V6Mo5Rh (Immm); PBEsol+Gutzwiller; m*/m$_{band}$ (Gutzwiller approximation) 1.08; Gutzwiller linear specific-heat coefficient γ per f.u. 17.8 mJ/(mol K²); √⟨m_z²⟩ on the most magnetic site (DFT+Gutzwiller) 1.74 μB
Ti2VPt5 (Ibam), u: 4.9; r2SCAN+Gutzwiller with U = 4.9 eV; m*/m$_{band}$ (Gutzwiller approximation) 1.08; √⟨m_z²⟩ on the most magnetic site (DFT+Gutzwiller) 1.775 μB
titanium chromium arsenide (TiCrAs) (P$\bar{6}$2m, #189); r2SCAN+Gutzwiller; m*/m$_{band}$ (Gutzwiller approximation) 1.16; √⟨m_z²⟩ on the most magnetic site (DFT+Gutzwiller) 1.846 μB
bismuth iridium oxide (Bi$_{3}$Ir$_{3}$O$_{11}$) (Pn$\bar{3}$, #201); r2SCAN+Gutzwiller; m*/m$_{band}$ (Gutzwiller approximation) 1.07; √⟨m_z²⟩ on the most magnetic site (DFT+Gutzwiller) 1.34 μB
Cr-Ga compound CrGa$_{4}$ (Im$\bar{3}$m, #229); PBEsol+Gutzwiller; m*/m$_{band}$ (Gutzwiller approximation) 1.11; Gutzwiller linear specific-heat coefficient γ per f.u. 0.7 mJ/(mol K²); √⟨m_z²⟩ on the most magnetic site (DFT+Gutzwiller) 1.83 μB
FeB-type MnB (Pnma); r2SCAN+Gutzwiller; m*/m$_{band}$ (Gutzwiller approximation) 1.17; √⟨m_z²⟩ on the most magnetic site (DFT+Gutzwiller) 1.80 μB
La-Co-Ga compound La$_{3}$Co$_{2}$Ga$_{3}$ (Cmcm, #63); r2SCAN+Gutzwiller; m*/m$_{band}$ (Gutzwiller approximation) 1.16; √⟨m_z²⟩ on the most magnetic site (DFT+Gutzwiller) 1.42 μB
Y-Ru compound Y$_{2}$Ru (I4/mcm, #140); r2SCAN+Gutzwiller; m*/m$_{band}$ (Gutzwiller approximation) 1.01
Ti$_{4}$GeN$_{3}$ (P6$_{3}$/mmc, #194), bands: pbesol; PBEsol+Gutzwiller; m*/m$_{band}$ (Gutzwiller approximation) 1.07; Gutzwiller linear specific-heat coefficient γ per f.u. 10.2 mJ/(mol K²); √⟨m_z²⟩ on the most magnetic site (DFT+Gutzwiller) 1.523 μB